DFT results

| Formula | Space group | Case | Functional | Transition level above valence band (+1/0) [eV] | Transition level below conduction band (+1/0) [eV] | Transition level above valence band (0/-1) [eV] | Transition level below conduction band (0/-1) [eV] |
|---|---|---|---|---|---|---|---|
| CsCuS4 | P212121, orthorhombic | As on the S site (As_S), Wyck. 4a, frac. coords. 0.15 0.36 0.85 | r²SCAN+rVV10 with HSE06 band edges | 0.70 | 2.14 | 1.48 | 1.36 |